Simulation summary

compound, symmetry, system, method, remark, result
ZrSn4S2Se8, No. 8, "sheet, thickness of 2 layers", HSE06+D3(BJ), -, calculated smallest valence-to-conduction band gap at the same k-point 1.386 eV
rubidium barium bromide RbBaBr3, No. 59, "rubidium-site calcium (CaRb), 1 of 6 replaced", HSE, -, substitution energy 1.13 eV
Pd8SbSe2, No. 12, "(100) surface, slab thickness = 7.0 Å", HSE, doubtful: it includes the strain energy of another functional's geometry, E_surf 0.47 J m⁻²
h-TiAl2, -, "titanium-site zirconium (ZrTi), 1 of 12 replaced", vdW-DF-cx, -, density of states within about 0.4 eV of the Fermi energy 0.479 states/eV per atom